| compound | space group | functional | ħω_p [eV] | vF,rms [×10⁵ m/s] | product of resistivity and mean free path [×10⁻¹⁶ Ω m²] | minimum unscreened plasma frequency [eV] | largest principal value of ωp [eV] | ρλ product along the best axis [×10⁻¹⁶ Ω m²] |
|---|---|---|---|---|---|---|---|---|
| orthorhombic Cr1 Ir1 Ni2 | Pmm2, #25 | r2SCAN | 3.78 | 2.71 | 10.1 | 2.69 | 4.72 | 7.12 |